Calculated properties

Formula; Space group; System; Functional; Result
MgCaSeS; Amm2, #38; uniaxially strained by -1.2% along [010]; MACE-MPA-0 (machine-learned potential); "energy relative to the unstrained cell 0.676 meV/atom; uniaxial stress, positive in tension -0.743 GPa"
Ni₃Pt₃Co₃WMn₂; P1̄, #2; -; DFT (r2SCAN); mean distance from W to its 12 nearest neighbours 2.618 Å
Na2LaBiS4; P2/m; -; DFT-PBEsol; elastic Debye temperature 268.7 K
SrMgZnIn2; I-4m2; -; DFT-PBEsol; bulk modulus 43 GPa